Task: estimate the MACE-MPA-0 (machine-learned potential) result for the Ta-Os-Ir compound Ta₁₂Os₃Ir in I4/mmm.
Answer: elastic constant C44 98.58 GPa, Poisson's ratio (Hill average) 0.359, longitudinal speed of sound in a polycrystal 4.806 km/s, transverse speed of sound in a polycrystal 2.254 km/s and elastic Debye temperature 292.7 K

Q: What does DFT-HSE06 give for W₃Cr₃C₂N₄ in P3m1 (same cell size and shape as Nb₃Cr₃C₂N₄)?
A: The net moment is 0.59 μB/atom.

Task: estimate the DFT-HSE06 result for yttrium bismuth oxide (Y₃BiO₇) in Cmcm (remark: doubtful: it includes the strain energy of another functional's geometry).
Answer: energy of formation -2.88 eV/atom

Task: estimate the SevenNet-l3i5 (machine-learned potential) result for SrLa2PbO6 in R-3.
Answer: shear modulus (Hill average) 37.61 GPa, Young's modulus (Hill average) 96.01 GPa, elastic constant C11 163.5 GPa, elastic constant C12 71.97 GPa, elastic constant C13 26.40 GPa and elastic constant C33 102.0 GPa

Q: What does HSEsol give for chromium hafnium fluoride (CrHfF₆) in I4/mmm ((101)-layered antiferromagnetic order)?
A: The net moment is 0.00 μB/atom.

Task: estimate the DFT-PBEsol result for the Ca-Ni-Al compound Ca₄Ni₄Al in C2/m (+1.5% (010) biaxial strain).
Answer: volume 20.2 Å³/atom

Q: What does SOGGA11 give for MoWSb3 in Cm (at 4 GPa)?
A: The volume is 20.8 Å³/atom.

Task: estimate the r2SCAN+rVV10 result for tin sulfide (SnS) in P2₁/m (-1% (001) biaxial strain).
Answer: longest distance from Sn to its first shell of neighbours 3.155 Å and strain normal to the (001) plane 0.616 %

Task: estimate the optPBE-vdW result for the Sc-Ta compound ScTa₅ in Cm (under 1 GPa).
Answer: density of states within about 0.2 eV of the Fermi level 1.131 states/eV per atom

Q: What does DFT-r2SCAN give for InAl4N2P3 in R3m?
A: The energy of formation is -0.64 eV/atom.

Task: estimate the SevenNet-0+D3(BJ) (machine-learned potential) result for rubidium silver niobium oxide (Rb₂AgNbO₄) in I4̄2m.
Answer: volume 21.0 Å³/atom

Q: What does CAM-B3LYP give for potassium barium arsenide (KBaAs) in F4̄3m (same cell size and shape as KBaSb)?
A: The calculated smallest direct gap is 4.010 eV, the shear modulus (Hill average) is 8.77 GPa, the Young's modulus (Hill average) is 21.10 GPa, the elastic constant C11 is 34.26 GPa, the elastic constant C12 is 0.61 GPa and the elastic constant C44 is 5.49 GPa.

Q: What does RPA@PBEsol give for the Au-Cu compound Au₃Cu₂ in R3̄m (remark: doubtful: it includes the strain energy of another functional's geometry)?
A: The energy of formation is 0.05 eV/atom.

Q: What does DFT-PBEsol give for the Mn-Fe-Pt-Ni compound MnFe₂PtNi₂ in P4mm (+1% (001) biaxial strain) (remark: doubtful)?
A: The lattice constant a is 2.643 Å, the lattice constant c is 10.35 Å, the density is 11.01 g/cm³, the mean distance to the nearest neighbour is 2.509 Å, the shortest distance from Pt to its first shell of neighbours is 2.643 Å and the longest distance from Pt to its first shell of neighbours is 2.686 Å.

Task: estimate the HSEsol result for Sc2PdSb3 in P-4m2 (-1.5% biaxial strain in the (001) plane).
Answer: density of states within about 0.2 eV of the Fermi level 0.430 states/eV per atom

Q: What does DFT-PBEsol give for tantalum ruthenium aluminum germanide (TaRu₂Al₂Ge) in I4/mmm?
A: The volume is 14.2 Å³/atom.